First-principles data

When an O atom (bonded to 2 Ga and 1 Zn; 3.50 Å from the defect) at interstitial H (charge -1; as H on metal; nearest metals In at 1.8 Å, In at 2.3 Å, Ga at 2.4 Å, Ga at 2.7 Å and Ga at 3.1 Å) in amorphous In-Ga-Zn oxide (In:Ga:Zn = 1:3:2) is calculated with r²SCAN (remark: not checked against measurements; a learned potential made the glass; usually not the lowest form at this charge; includes a lasting rearrangement of the glass; without the cell's charged background, about 0.2 eV higher per unit of positive charge; with the core hole its sign may differ), the initial-state O 1s binding-energy shift (relative to its element's mean in the defect-free film) is -0.10 eV and the initial-state O 1s binding-energy shift (relative to the same atom without the defect) is 0.05 eV. When an ordered monolayer of the silanetriol C6H8O3Si (O-H* + R-Si(OH)3 → O-Si(OH)2R* + H2O, R = phenyl) on hydroxylated rutile SnO2(110), with 4.7 terminal OH and 4.7 bridging OH per nm² (3.11 molecules per nm², 2 per cell) is calculated with rev-vdW-DF2 (remark: this kind of calculation missed its lab check; sensitive to the slab's thickness; such changes were mostly too negative; the silanes aren't cross-linked; includes a rearrangement of the surface), the change in work function on coating (the step in the vacuum level, with no band bending) is 0.32 eV. When 4H-SiC(112̄0) with 1.9 I per nm² adsorbed onto the initially bare surface (surface area of 1.07 nm² per cell) is calculated with r²SCAN+rVV10, the mean Bader charge before the modification (surface Si bonded to 1 I of the added atoms) is 2.76 e, the mean Bader charge after the modification (surface Si bonded to 1 I of the added atoms) is 2.73 e, the mean length of the intact back bonds to C before the modification (surface Si bonded to 1 I of the added atoms) is 1.796 Å and the mean length of the intact back bonds to C after the modification (surface Si bonded to 1 I of the added atoms) is 1.873 Å. When the reaction Ru(EtCp)(dmpd)* + O* → Ru(CH3C(CH)CHC(CH2)CH3)(EtCp)* + OH* on Ru(10-15) precovered with 5.9 O per nm² (1.69 nm² cell, dmpd: 2,4-dimethylpentadienyl) is calculated with rev-vdW-DF2 (remark: this method missed its lab check on clean surfaces' barriers; the layer rearranges into a higher form than its reference, and a lower one may exist; the barrier may be far too high, as the path may not begin at the reactant's lowest pose; the search may have missed a lower arrangement of the layer), the activation barrier from the separately adsorbed reactants is 2.04 eV. When Rh(acac)(cod) adsorbed on Rh(111) precovered with 4.5 C2H5 per nm² (1.57 nm² cell, acac: acetylacetonate, cod: 1,5-cyclooctadiene) is calculated with RPBE//rev-vdW-DF2 (remark: the same calculation in rev-vdW-DF2 missed its lab check on clean surfaces), the adsorption energy (negative if bound) is 1.33 eV. When a Sb substitutional on Hf (SbHf) in HfZrO₄ in Pc, monoclinic (spin magnetic moments of 1 and 0 μB in charge states 0 and -1, respectively) is calculated with HISS (remark: one charge is never the lowest (negative U); this method missed its lab check), the transition level above valence band (0/-1) is 3.51 eV and the transition level below conduction band (0/-1) is 2.98 eV. When an O atom (bonded to 2 In and 2 Zn at 1.93 to 2.24 Å) in amorphous indium zinc oxide with an atomic In:Zn ratio of 2:1 (melt-quench model no. 6, without defects) is calculated with r²SCAN (remark: such values missed their lab check; a learned potential made the glass), the quadrupole coupling C_Q of ¹⁷O is 3.80 MHz and the field-gradient asymmetry η is 0.84. When monoclinic HfO₂ (110) twin boundary, Zr on Hf site (substituting on the most open Hf site, charge 0, one solute atom per 1.15 nm²) is calculated with r²SCAN (remark: not checked against measurements), the segregation energy from a substitutional site in bulk HfO2 (negative if bound) is -0.03 eV. When a defect pair of an interstitial H atom and a Ti vacancy (Hᵢ–V_Ti) in rutile TiO₂ in P4₂/mnm, tetragonal (Cs geometry, charge q = -3) is calculated with r²SCAN (remark: the perfect host has unstable modes in r2SCAN), the bond length H-O (at the defect) is 0.973 Å, the distance H···O (to the nearest acceptor that the defect's H faces) is 2.209 Å and the net spin moment is 0 μB. We ran r²SCAN on interfacial Cr at coincident Cu(111)/Ru(0001) (solute on the most compressed Cu site, 1 solute per 0.72 nm², 13:12 surface-cell match, 16.1° rotation, Ru strained -2.7% and -2.7%) (remark: not checked against measurements; an idealized interface, with no sites tried inside the Ru) and found that its segregation energy from a substitutional site in bulk Cu (negative if bound) is 0.08 eV. We ran PBEsol (partly with r²SCAN force constants) + T-matrix and Boltzmann transport on interstitial C in alpha-Al2O3 in R-3c (charge -2, no free-carrier scattering, 1e20 defects/cm³, 300 K, relaxation-time approximation) (remark: the same calculation in r2SCAN missed its lab check on dopants that give free carriers; the defect's scattering is probably a little low) and found that its phonon frequency (below which 50% of the heat is carried) is 4.2 THz and its phonon mean free path (below which 50% of the heat is carried) is 38 nm. We ran RPBE on r²SCAN geometries on vacancy-mediated Ge diffusion in NbC in Fm3̄m, cubic (substituting for Nb, as a complex with a vacant Nb site) (remark: the same calculation in r2SCAN missed its lab check; the ideal crystal is unstable in this method) and found that its activation energy of diffusion at a fixed vacancy concentration is 4.05 eV. When the band of the rock of CH2 bonded to C and N (mixed with the rock of CH3 bonded to C; rock of CH3 bonded to N; the higher in wavenumber of 2 such; 2 modes per cell) at the reacting site after the step Ge-H* + Hf(NEtMe)4 → Ge-Hf(NEtMe)3* + HNEtMe on H-terminated Ge(100)-(2×1) (one H per dimer atom) (in-plane cell area of 1.3 nm²) is calculated with r²SCAN+rVV10 (remark: not checked against measurements; the product may have lower forms), the infrared intensity (per cell, field normal to the surface) is 5.2 km/mol. We ran B2GP-PLYP-D3(BJ)//ωB97X-D3(BJ) on the gas-phase dissociative electron attachment e⁻ + Co(NH2)(cod) → Co(cod) + NH2⁻ (cod: 1,5-cyclooctadiene) (remark: not checked against measurements; spin-contaminated) and found that its thermochemical threshold energy at 0 K is 2.53 eV. When a free-standing 0.47 nm diameter [100] nanowire of ScAl in Pm-3m (3 atoms per repeat, as Al2Sc) is calculated with RPBE on rescaled r²SCAN geometries (remark: the relaxation wasn't fully converged), the largest atomic magnetic moment is 0.22 μB, the lowest atomic magnetic moment (negative if opposed to the largest) is 0.02 μB and the net sum of the atomic magnetic moments (per 3-atom cell) is 0.26 μB. We ran r²SCAN on a defect pair of a Se substitutional on P and a C substitutional on P (SeP–CP) in zinc-blende InP (charge 0, atom: In with 1 C at 2.20 Å, 2 P at 2.58 Å and 1 Se at 2.80 Å, 2.2 Å from the defect) and found that its Bader charge of In (ground state) is 0.91 e and its change in the Bader charge of In (from the perfect crystal) is 0.09 e.